First-principles data

r²SCAN+rVV10//rev-vdW-DF2 gives HCOO adsorbed on Mo(321) precovered with 1.2 PhEt per nm² (1.67 nm² cell, PhEt: ethylbenzene) (remark: the same calculation in rev-vdW-DF2 missed its lab check on clean surfaces) a reaction energy to form it from the gases H₂O, CH₄ and H₂ of -0.36 eV.
r²SCAN on HSE06 geometries gives the (Hᵢ–Zr(Al)) defect complex in wurtzite aluminum nitride (charge +1, spin 1/2, about Cs symmetry, nucleus: Zr with 5 N at 2.04 to 2.90 Å and 1 H at 2.09 Å, part of the defect, 2.09 Å from the atom with the most spin) (remark: this charge is never the stable one) a Voronoi atomic spin population ρ of 0.018 electrons.
rev-vdW-DF2 predicts that the reaction OH* → H* + O* on Al/Rh-terminated RhAl(110) precovered with 5.9 Al(CH3) per nm² (1.01 nm² cell) (remark: this method missed its lab check on clean surfaces' barriers; the surface itself rearranges; the layer rearranges into a higher form than its reference, and a lower one may exist; only an estimate, as no saddle converged) has an activation energy (Ea) relative to the adsorbed reactant state of 1.63 eV.
harmonic transition-state theory on RPBE//rev-vdW-DF2 gives the reaction SiH3Cl* → SiH3* + Cl* on Si-terminated TaSi2(10-12) precovered with 7.9 CH3O per nm² (1.53 nm² cell) (remark: the surface itself rearranges; an adsorbed state may be short-lived; it may split as it lands; the layer has a lower arrangement that the search missed; the search may have missed a lower arrangement of the layer; may include a further rebuilding of the surface; no saddle, and the path may rise further; the reactant is unbound in this method, so this means little) a log10 k_fwd (s⁻¹) at 200 °C of 8.8, a log10 k_fwd (s⁻¹) at 300 °C of 9.5 and a log10 k_fwd (s⁻¹) at 400 °C of 10.0.
RPBE//r²SCAN+rVV10 gives the reaction O-Sn(OMe)3* + H2O → O-Sn(OH)(OMe)2* + MeOH (co-reactant's ligand exchange; following O-H* + Sn(OMe)4 → O-Sn(OMe)3* + MeOH; the grafted Sn is bonded to one O and one OH of the surface) on α-cristobalite SiO₂(101) with a single-silanol surface concentration of 4.9 × 10¹⁴ cm⁻² (1.63 nm² cell) (remark: r2SCAN+rVV10 missed its lab check on barriers) a forward barrier from the adsorbed state of 0.42 eV, an energy of the activated complex with the isolated reactants taken as zero of 0.09 eV, a reverse barrier height measured from the adsorbed product state of 0.29 eV and an overall barrier height including desorption, max(Ej − Ei) over all states i and later states j of 0.42 eV.
hybrid DFT (HSE06) predicts that zinc substituting for aluminum near the interface of amorphous Al₂O₃ on amorphous InGa₃Zn₂O₈ (0.2 Å into the amorphous InGa3Zn2O8 from interface 1, at a site bonded to 5 O) (remark: one site in one model) has a net spin polarization N↑ − N↓ in charge state -1 of 0.00 μ_B, a d_min of the Zn atom (bond to O, q = -1) of 1.875 Å and an IAO charge of the Zn atom, charge state -1 of 1.55 e.
ωB97M-V//ωB97X-D3(BJ) predicts that the gas-phase dissociation FeCpMe(CO)2⁻ → FeMe(CO)2 + Cp⁻ (remark: not checked against measurements; the double hybrid and the other functionals disagree; a ground state's spin is unsure) has an energy of dissociation at 0 K of 1.88 eV.
r²SCAN + transition-state theory predicts that an interstitial N₂ molecule in amorphous In-Ga-Zn oxide (In:Ga:Zn = 1:4:1) (mean over sites beside voids) (remark: a learned potential made the glass; not checked against measurements; a lower hop is often missed; one hop doesn't show how mobile it is) has a log10 of the lowest-barrier hop rate per second for N₂ migration, charge 0, at 100 °C of -13.0, a log10 of the lowest-barrier hop rate per second for N₂ migration, charge 0, at 250 °C of -5.7 and a log10 of the lowest-barrier hop rate per second for N₂ migration, charge 0, at 400 °C of -1.6.
r²SCAN+rVV10 gives one H2 molecule on free-standing graphene with a divacancy whose 4 rim atoms each carry one H (at the transition state for passing through) a centre-of-mass distance to the sheet's mid-plane of 0.00 Å, a lateral center-of-mass offset from the defect center of 0.00 Å, a tilt angle of the molecule with respect to the normal of the sheet of 87 degrees, a net charge of the molecule from Bader analysis of 0.00 e, a d_min(H_mol–C_sheet) of 1.88 Å and a nearest guest–sheet H–H distance of 1.63 Å.
hybrid DFT (HSE06) predicts that the (Hᵢ–Ta(Hf)) defect complex in ordered Hf₀.₅Zr₀.₅O₂ (Pc) (polar orthorhombic phase, Hf and Zr in alternate (001) planes, charge +1, spin 1/2, about C1 symmetry, nucleus: O with 1 Ta at 2.08 Å, 2 Zr at 2.13 to 2.26 Å and 1 Hf at 2.30 Å, 2.08 Å from the atom with the most spin) (remark: this charge is never the stable one) has a ¹⁷O Fermi contact term of 2.35 MHz, an anisotropic ¹⁷O hyperfine coupling constant b (A∥ = a + 2b) of -2.49 MHz, a nuclear quadrupole coupling constant of ¹⁷O of -1.55 MHz, an EFG asymmetry (Vxx − Vyy)/Vzz of 0.69 and a Voronoi atomic spin population ρ of 0.022 electrons.
PBEsol on r²SCAN geometries gives the Al(Si) defect in niobium disilicide (P6₂22) (remark: not checked against measurements) a dissolution energy of Al with elemental bulk Al and Si as reference states of 0.42 eV.
PBEsol on HSE06 geometries gives Ir on Ga's site in wurtzite GaN (P63mc) (charge -1, spin 3/2, about C3v symmetry, nucleus: Ga with 4 N at 1.90 to 1.97 Å, 3.15 Å from the atom with the most spin, mean of 3 alike) a ⁶⁹Ga quadrupole coupling constant of -11.6 MHz and a Voronoi atomic spin population ρ of 0.013 electrons.